Computed values

Crystal  Space group  System  Functional  Remark  Result
W3Mo3Pt2  P-4m2  -1.2% biaxial strain in the (001) plane  optPBE-vdW  -  cell volume per atom 15.7 Å³ per atom
trigonal In2Zn2S2Se3  P-3m1, #164  -  r2SCAN+D3(BJ)  -  min. optical phonon freq. at Γ (imag. as negative) -77.57 1/cm
CoFeBi2O8  Cmmm  -  r2SCAN meta-GGA  doubtful: the run may have ended in a false, metastable or unconverged electronic or spin state  cell volume per atom 11.6 Å³ per atom
rhombohedral InCuSi2O6  R3, #146  -0.5% equibiaxial strain in (0001)  GGA-PBEsol  -  conduction-band effective mass 0.35 m_e
monoclinic SrBaO4  C2/m, #12  under 8 GPa  GGA-PBEsol  -  a 6.488 Å; unit cell dimension b 5.055 Å; c-axis lattice parameter 5.054 Å; crystallographic density Dx 5.789 g/cc; mean NN distance 1.818 Å; minimum first-shell distance around Ba 2.510 Å
monoclinic GaIn3TeSe2S  Pm, #6  -  HSE06+D3  -  cell volume per atom 29.7 Å³ per atom
orthorhombic MoWS4  Pmmn, #59  -  HSE06+D3  -  crystallographic density Dx 6.350 g/cc; mean NN distance 2.384 Å
monoclinic C10H8I2N2Pt  C2/c, #15  under 4 GPa  HSE03  -  calculated band-gap energy 1.96 eV
tetragonal La2Ir4GeSn3  P-4m2, #115  -  PET-MAD-S 1.6 (machine-learned potential)  -  elastic constant C44 23.71 GPa; polycrystalline Poisson's ratio ν (Hill average) 0.389; polycrystalline longitudinal elastic wave velocity vl 3.731 km/s; isotropic aggregate VS 1.589 km/s; θD from the mean sound velocity 193.4 K
Zn3CdSn2O6  P4mm  -  vdW-DF-cx  doubtful: it includes the strain energy of another functional's geometry  formation energy -1.24 eV/atom
monoclinic C12H6N2O2S  P2_1/c, #14  under 6 GPa  rVV10  doubtful: the cell isn't fully relaxed  conduction-band effective mass 3.22 m_e
tetragonal MnMgSe2  P-4m2, #115  under 1.5 GPa  GGA-PBEsol  -  (V − V0)/V0 -2.671 %